Calculated properties

[r²SCAN] trigonal GeGa₂Sb₂Te₇ in P3m1, No. 156: density of states within about 0.4 eV of the Fermi level = 0.294 states/eV per atom
[GGA-PBE] cubic strontium disilicide (SrSi₂) in P4₃32, No. 212, (001) slab, 6.6 Å thin film: surface energy = 0.81 J/m²
[WC] orthorhombic AuCuSn₈ in C222, No. 21 (remark: doubtful: it includes the strain energy of another functional's geometry): formation energy = -0.04 eV per atom
[GGA-PBEsol] IrRh₅, thin film exposing the (100) face, t_film ≈ 13 Å, surface ∥ parent {111}_cubic: density of states within about 0.2 eV of the Fermi level = 1.395 states/eV per atom
[GGA-PBE] Hg2ZnTe3 in Imm2, (010) surface, 6.9 Å film: surface energy = 0.14 J/m²
[GGA-PBE] orthorhombic TiRuO₄ in Cmmm, No. 65: lattice constant a = 6.550 Å, lattice constant b = 6.666 Å, lattice constant c = 2.970 Å, density = 5.454 g/cm³, mean distance to the nearest neighbour = 1.973 Å, shortest distance between two atoms = 1.956 Å
[RPBE] hexagonal TaNb₅N₆ in P6̄2m, No. 189, (101̄0) slab, 13.3 Å thin film: density of states within about 0.2 eV of the Fermi level = 0.397 states/eV per atom
[GGA-PBEsol] tetragonal Cu₂GaBS₄ in I4̄, No. 82, (100) slab, 7.6 Å thin film: theoretical band gap = 1.24 eV
[GGA-PBEsol] cubic Pb₄Te₃S in Pm3̄m, No. 221: volume = 31.8 Å³ per atom
[r²SCAN] monoclinic Sn₂PbSi in P2₁/m, No. 11, gallium-on-lead substitution (Ga_Pb), 1/8 substitution: density of states within about 0.4 eV of the Fermi level = 0.172 states/eV per atom
[r2SCAN+rVV10] rutile hafnia, (110) slab, 10.4 Å thin film: theoretical band gap = 3.24 eV; vs experiment: bulk HfO2 (phase not stated): band gap 5.6 eV
[r2SCAN+D4] rhombohedral aluminum oxide (Al₂O₃) in R3̄, No. 148: theoretical smallest direct gap = 6.810 eV; vs experiment: Al2O3 (α, R-3c): band gap 8.7 eV (single crystal)
[GGA-PBE] cubic Li3Bi in Fm-3m, neutral Bi vacancy, 32-atom cell (remark: doubtful: the moment doesn't fit the electron count, so bands are partly filled on this k-mesh): net spin moment of the cell = 0.555 μB, largest spin moment on one atom = 0.007 μB
[PBE+D3(BJ)] monoclinic SnSSe in Cm, No. 8, free-standing 2D crystal, 2-layer slab: electron effective mass = 0.34 electron masses
[GGA-PBEsol] orthorhombic Ti₃TaAl₈ in Imm2, No. 44, neutral aluminum vacancy defect (Vac_Al) (site 4 of 8), 24 atoms per supercell: density of states within about 0.4 eV of the Fermi level = 0.506 states/eV per atom
[HSE] 4H-tin diselenide: theoretical band gap = 0.78 eV; vs experiment: SnSe2 (trigonal, P-3m1): band gap 0.97 eV (indirect)
[GGA-PBE] Bi₃SbTe₄Se₂, free-standing 2D crystal: electron affinity = 4.57 eV
[GGA-PBE] rhombohedral Mg₂CdZnO₄ in R3m, No. 160, (112̄0) slab, 4.7 Å thin film: ionization energy = 5.28 eV
[PW91] orthorhombic WMoGeSi₃ in Amm2, No. 38 (remark: doubtful: it includes the strain energy of another functional's geometry): formation energy = -0.25 eV per atom
[GGA-PBEsol] tetragonal BTO in P4mm, No. 99: lattice constant a = 3.955 Å, lattice constant c = 4.044 Å; vs experiment: a = 3.992 Å (perovskite)
[PET-MAD-S 1.6+D3(BJ) (machine-learned potential)] rhombohedral indium monoselenide (InSe) in R3m, No. 160, free-standing 2D crystal, 3-layer slab: cleavage energy = 0.30 J/m²
[r2SCAN+rVV10] Si2N2O in Cmc21, (010) surface, 11.0 Å film: ionization energy = 6.80 eV
[GGA-PBE] Ta6CN2 in P-31m, neutral Ta vacancy, 27-atom cell, from the pure elements: formation energy = 3.31 eV
[GGA-PBEsol] Zn3S2Se in Imm2, (100) surface, 9.6 Å film: surface energy = 0.48 J/m²